Simulation summary

formula & functional & remark & barrier height for holes going from In0.125Al0.875N to Al0.875Ga0.125N [eV] \\
\hline
In0.125Al0.875N/Al0.875Ga0.125N on In0.125Al0.875N(10−10) & HSE06+SOC & this method failed a lab check: barrier for holes & 0.189 \\